Task: estimate the one-shot HSE06 on r2SCAN+rVV10 orbitals and geometries result for an unsupported (001) nanosheet comprising 6 cationic layers of antipolar Pbca-HfO₂ (indexed on a 10.0 × 5.2 × 5.0 Å cell, with 2 × (O replaced by NH) on each face per 52 Å² cell) (remark: not checked against measurements; sensitive to the arrangement of H; the k-mesh can miss a band edge).
Answer: mean IE of the two faces 6.70 eV, EA (average of both surfaces) 1.71 eV and theoretical band-gap energy (counting any surface states) 4.98 eV

Q: What does B2GP-PLYP-D3(BJ)//ωB97X-D3(BJ) give for the gas-phase dissociation SeH(NHMe) → Se(NHMe) + H (remark: not checked against measurements)?
A: The bond strength (BDE, 0 K) is 2.65 eV.